Task: estimate the r²SCAN result for RhPtCu2Zn4 [I4/mmm].
Answer: crystallographic density D_x 10.88 g/cc, atomization energy per atom 3.43 eV atom⁻¹ and DOS at E_F 0.283 per eV per atom

Q: What does r2SCAN+U give for brownmillerite Ca2MnAlO5?
A: The crystallographic density D_x is 3.73 g/cc, the formation energy ΔE_cp relative to the most competing phases is 2 meV per atom and the DOS at E_F is 0.06 per eV per atom.

Q: What does r²SCAN give for monoclinic Ca2ScNbO6 [P21/c]?
A: The crystallographic density D_x is 4.28 g/cc, the formation energy ΔE_cp relative to the most competing phases is -25 meV per atom and the atomization energy per atom is 6.59 eV atom⁻¹.

Task: estimate the r2SCAN+U+rVV10 result for rhombohedral MnPtI6 [R-3].
Answer: crystallographic density D_x 6.35 g/cc and formation energy ΔE_cp relative to the most competing phases 97 meV per atom

Task: estimate the r²SCAN result for monoclinic Li2FeVO4 [Pm].
Answer: crystallographic density D_x 3.51 g/cc and atomization energy per atom 5.14 eV atom⁻¹

Q: What does r2SCAN+U give for AgTiF6 [C2]?
A: The crystallographic density D_x is 3.77 g/cc, the formation energy ΔE_cp relative to the most competing phases is 59 meV per atom and the DOS at E_F is 0.05 per eV per atom.

Task: estimate the r2SCAN+rVV10 result for BaSrSbCl [Pnma].
Answer: crystallographic density D_x 4.38 g/cc, formation energy ΔE_cp relative to the most competing phases 36 meV per atom and atomization energy per atom 4.02 eV atom⁻¹

Task: estimate the r²SCAN result for triclinic MnRuF6 [P-1].
Answer: crystallographic density D_x 4.34 g/cc, formation energy ΔE_cp relative to the most competing phases -18 meV per atom and atomization energy per atom 4.22 eV atom⁻¹

Task: estimate the r²SCAN result for cubic EuGeO3 [Pm-3m].
Answer: crystallographic density D_x 8.04 g/cc, formation energy ΔE_cp relative to the most competing phases 77 meV per atom, atomization energy per atom 5.35 eV atom⁻¹ and DOS at E_F 0.83 per eV per atom

Q: What does r²SCAN give for γ′-TiCo3 (no spin)?
A: The crystallographic density D_x is 8.41 g/cc, the atomization energy per atom is 4.77 eV atom⁻¹ and the DOS at E_F is 0.98 per eV per atom.

Q: What does GGA-PBE give for orthorhombic Na3CuGe4 [Pmmn]?
A: The crystallographic density D_x is 3.68 g/cc and the atomization energy per atom is 2.84 eV atom⁻¹.

Task: estimate the r²SCAN result for RhCuZn2 [Fm-3m].
Answer: crystallographic density D_x 9.56 g/cc, atomization energy per atom 3.38 eV atom⁻¹ and DOS at E_F 0.39 per eV per atom